We ran LAK on r²SCAN geometries on an O atom (bonded to 3 Ga; 1.69 Å from the defect) at an O vacancy with one H 4.0 Å away (charge +1; as H on metal; the missing O was bonded to 3 Ga; the metals nearest to the vacant site are Ga at 1.7 Å, Ga at 2.1 Å, Ga at 2.4 Å, Ga at 3.0 Å and Ga at 3.4 Å) in amorphous Ga-Zn-O with Ga:Zn = 5:1 (remark: such values missed their lab check; a learned potential made the glass; includes a lasting rearrangement of the glass) and found that its NQCC C_Q for ¹⁷O is 6.29 MHz.

We ran HSE06 on r²SCAN geometries on an O atom (bonded to 1 In and 2 Ga; 3.74 Å from the defect) at interstitial H (charge -1; as a hydroxyl; nearest metals Ga at 2.4 Å, Ga at 2.7 Å, In at 2.7 Å, Ga at 2.8 Å and In at 3.2 Å) in amorphous In-Ga-O with In:Ga = 1:5 (remark: such values missed their lab check; a learned potential made the glass; it may ionize in a larger cell; metals trap two of the electrons, and in HSE06 such forms are almost never as stable as charge +1) and found that its NQCC C_Q for ¹⁷O is 6.19 MHz.

When an O atom (bonded to 4 In; 3.15 Å from the defect) at interstitial H (charge +1; as a hydroxyl; nearest metals Ga at 2.6 Å, In at 2.7 Å, In at 2.8 Å, In at 2.8 Å and Ga at 3.1 Å) in amorphous In-Ga-O with In:Ga = 2:1 is calculated with LAK on r²SCAN geometries (remark: such values missed their lab check; a learned potential made the glass), the NQCC C_Q for ¹⁷O is 2.46 MHz.

When an O atom (bonded to 2 Ga and 2 Zn; 2.65 Å from the defect) at interstitial H (charge +1; as a hydroxyl; nearest metals Ga at 2.4 Å, Zn at 2.6 Å, Zn at 2.6 Å, Ga at 2.6 Å and Zn at 2.7 Å) in amorphous Ga-Zn oxide (Ga:Zn = 1:1) is calculated with LAK on r²SCAN geometries (remark: such values missed their lab check; a learned potential made the glass; the sign means little, as η is near 1), the NQCC C_Q for ¹⁷O is 3.09 MHz.